formula; case; functional; remark; result
non-crystalline SiO2 of normal mass density from a bond-switching simulation; reaction Si-O + HF → Si-F + H-O of one molecule with one Si-O bond, one site chosen for a low-lying TS, d(Si–O) = 1.62 Å, ∠Si–O–Si = 122°, 4 O on the attacked Si, 2 Si on the leaving O; r2SCAN+rVV10; "barely checked against measurements; the glass is a bond-switching model; probably about 0.2 eV too low, to judge by coupled cluster on molecules; the attacked bond doesn't fully break"; "relative TS energy ΔETS (w.r.t. the gas-phase reactant and guest-free glass) 0.11 eV; barrier to reaction from the molecule's energetically most favourable state beside the bond 0.62 eV"
bare W(110); "reaction [O]* + Hf(NMe2)4 → NMe2* + [O]Hf(NMe2)3 (Hf(NMe2)4 = tetrakis(dimethylamido)hafnium) at a full inhibitor layer of butanoic acid (bound by nPrCOOH → C4H7O* + O* + ½ H2; 4.0 per nm²), 1.48 nm² cell"; r2SCAN+rVV10; "not checked against measurements; from a constrained structure, not a true saddle; the true top may be higher"; "ΔE‡ relative to the separated reactants 1.02 eV; reaction barrier from the adsorbed state 2.00 eV"
clean (0001) facet of Ru; reaction TiBr4 → TiBr3* + Br*, lateral cell area: 1.01 nm²; rev-vdW-DF2//r2SCAN+rVV10; "r2SCAN+rVV10 missed its lab check on barriers; a higher saddle may lie on the way; other bonds change too"; ΔE‡ relative to the separated reactants -3.74 eV
amorphous Al2O3 with 7.2 OH/nm²; "reaction MoOF4 → MoOF3* + F* at a full inhibitor layer of acetic acid (bound by AcOH + OH* → C2H3O2* + H2O; 5.4 per nm²), less one molecule per cell,, lateral cell area: 1.11 nm²"; optB88-vdW//r2SCAN+rVV10; "not checked against measurements; one patch of a glass that a learned potential made; the reference layer relaxed to a lower form; the slab has a lower form"; "ΔE‡ relative to the separated reactants 0.39 eV; reaction barrier from the adsorbed state 1.42 eV; change in transition-state energy on inhibition, inhibited minus uninhibited, most favourable site on each surface 0.93 eV; ΔE, separated reactants → adsorbed products -0.03 eV"
a-Si3N4 with an areal density of 4.3 per nm² for NH2 and 4.3 per nm² for NH; "reaction [C11H19O2]* + Ru(EtCp)2 → EtCp* + [C11H19O2]Ru(EtCp) (Ru(EtCp)2 = bis(ethylcyclopentadienyl)ruthenium) at a full inhibitor layer of 2,2,6,6-tetramethyl-3,5-heptanedione (enol) (bound by Hthd + NH2* → C11H19O2* + NH3; 1.7 per nm²), lateral cell area: 1.16 nm²"; HSE06-D3(BJ)//r2SCAN+rVV10; "not checked against measurements; from a constrained structure, not a true saddle; its edge-sharing tetrahedra may be unusually reactive; one patch of a glass that a learned potential made; the slab has a lower form"; "ΔE‡ relative to the separated reactants 10.16 eV; reaction barrier from the adsorbed state 10.97 eV"